DFT results

compound & system & functional & remark & only stable charge state within the gap of amorphous In$_3$GaZn$_2$O$_8$ [e] \\
\hline
Ge on In's site with added H near the interface of amorphous Al2O3 on amorphous In3GaZn2O8 & 2.3 Å into the amorphous In3GaZn2O8 from interface 1 & HISS & one site in one model; shallow levels aren't counted & 2 \\
missing O atom with 2 F atoms added, near the boundary of amorphous HfO$_2$ on amorphous In$_3$GaZn$_2$O$_8$ & within non-crystalline In$_3$GaZn$_2$O$_8$, 6.4 Å from interface no. 1 & HISS & one site in one model; shallow levels aren't counted & 0.00 \\